{"formula": "Ac2Cu2O5", "sg": "C2/m, monoclinic", "xc": "HISS", "calculated E_gap [eV]": 0.00}
{"formula": "Ca2TeF2", "sg": "Fmmm, orthorhombic", "xc": "HSE06", "calculated E_gap [eV]": 2.26}
{"formula": "InAlGa2As2P2", "sg": "Pm, monoclinic", "xc": "SCAN", "ΔE_mix vs. Pmm2 InGa3As2P2 and Pmm2 InAl3As2P2 [meV atom⁻¹]": 0.514}
{"formula": "V2CdBr6", "case": "neutral bromine-site vacancy (next to 1 Cd and 2 V) in a sheet, 27-atom host supercell", "xc": "HSE06", "remark": "not the ground state; doubtful", "CBM depth below vacuum [eV]": 5.99}